DFT results

Task: estimate the PET-OMat-S (machine-learned potential) result for a (110)-oriented surface of double perovskite Cl6Cs2InNa (7.4 Å slab).
Answer: specific surface energy 0.16 J m-2

Task: estimate the GGA-PBE result for a (010)-oriented surface of orthorhombic NTiZr [Cmmm] (3.8 Å slab).
Answer: specific surface energy 2.31 J m-2

Q: What does r2SCAN+D3(BJ) give for a (001)-oriented surface of monoclinic Ge5Pb [C2/m] (9.8 Å slab) (remark: doubtful: it includes the strain energy of another functional's geometry)?
A: The specific surface energy is 1.11 J m-2.

Task: estimate the DFT-LDA result for a (001)-oriented surface of rock-salt BiLu (12.3 Å slab) (remark: doubtful: it includes the strain energy of another functional's geometry).
Answer: specific surface energy 0.68 J m-2

Task: estimate the GGA-PBE result for a (100)-oriented surface of monoclinic Al4OsRu [C2/m] (8.4 Å slab).
Answer: specific surface energy 1.87 J m-2

Task: estimate the BLYP result for a (100)-oriented surface of orthorhombic BNi [Cmcm] (5.8 Å slab) (remark: doubtful: it includes the strain energy of another functional's geometry).
Answer: specific surface energy 1.61 J m-2

Q: What does r²SCAN give for the (100) surface of GaNO4 [I-4] (9.1 Å film) (remark: doubtful: it includes the strain energy of another functional's geometry)?
A: The specific surface energy is -0.46 J m-2.

Task: estimate the MACE-MPA-0 (machine-learned potential) result for a (11-20)-oriented surface of trigonal Mg3O4Zn [P3m1] (4.8 Å slab).
Answer: specific surface energy 1.26 J m-2